First-principles data

Task: estimate the DD-r²SCAN result for the fluorine–magnesium complex (F_O–Mg_Si) in α-quartz silica (No. 154) (total spin moment of 0 μB in the +1 charge state and 1 μB in the 0 charge state) (remark: it has rearranged away from the named sites; a lower electronic state was found; one vibration describes it poorly; such barriers missed their lab check, and real ones can be far lower).
Answer: Marcus barrier for conduction-band electron capture by the +1 charge state 0.46 eV, classical activation energy for hole capture at charge 0, from the CC diagram 1.03 eV and Marcus barrier for hole capture in charge state 0 0.33 eV

Task: estimate the B3LYP-D4/C-PCM result for the first transition state in the aqueous cleavage of the Si-N bond of Si(OSiH3)3-NHSiH3 (a cluster model of silicon oxynitride) by HF with H3PO4 (3 further explicit waters, etchant at 1 mol/L, its parts already together, associative path; at this point: Si-F forms and 2 H transfers).
Answer: Si-N bond distance (bond to the leaving group) 1.845 angstrom, imaginary frequency magnitude 200 cm-1, bond-forming Si–F distance 2.379 angstrom and angle θ between the incipient bond and the bond to the leaving group (LG) 179 deg

Task: estimate the r2SCAN result for an In atom (bonded to 5 O; 3.82 Å from the defect) at interstitial H (charge +1; as a hydroxyl; nearest metals Ga at 2.4 Å, In at 2.6 Å, Ga at 2.9 Å, In at 2.9 Å and In at 3.1 Å) in In-Ga-O in the amorphous phase (In:Ga at. ratio 2:1) (remark: such values missed their lab check, which had only other elements; a learned potential made the glass).
Answer: ¹¹⁵In NMR quadrupolar coupling parameter C_Q 169 MHz and EFG tensor asymmetry 0.64

Task: estimate the rev-vdW-DF2 result for Al(Me-amd)(C2H5)2/Ni2Al3(10-11) (Al-terminated) (Me-amd: N,N'-dimethylacetamidinate) (remark: this method missed its lab check).
Answer: ΔE_ads (negative for stable adsorption) -2.30 eV and formation energy referenced to solid Al and gas-phase CH4, NH3 and H2 3.84 eV